crystal, case, theory, remark, "absolute IR intensity A per cell (E ∥ surface, both directions summed) [km/mol]"
(101)-oriented alpha-cristobalite SiO2 with 4.9 Q3 Si-OH surface sites per nm², "band of the scissor of OH2 bonded to Y (one mode per cell) at the reacting site before the step Y-O-H* + HfCl4 → Y-O-HfCl3* + HCl (earlier: YCp3 binds at O-H and loses Cp as CpH, then H2O replaces the grafted group's Cp with OH, releasing CpH (twice)), lateral cell size 1.6 nm²", DFT (PBEsol), "not checked against measurements; one OH had gained or lost an atom beforehand, which the equation doesn't show; rough, from few k-points", 8.2